First-principles data

With ωB97X-D3(BJ), we obtain for the transition state of the gas-phase ligand exchange Si(CH3)3(N(CH3)2) + GeH4 → SiH(CH3)3 + GeH3N(CH3)2 (singlet path) a r_Ge–N (forming bond) of 1.96 Å and a MBO of the forming Ge–N bond of 0.69.
Calculations on the third transition state in the aqueous cleavage of the Ge-N bond of GeF3-NH2 (a cluster model of the oxidised surface of a nitride of Ge) by HF2⁻ (3 further explicit waters, etchant at 1 mol/L, associative path; at this point: 3 H transfers) with B3LYP-D4/C-PCM yield a Ge–N(leaving group) distance of 1.875 Å and an imaginary frequency magnitude of 667 1/cm.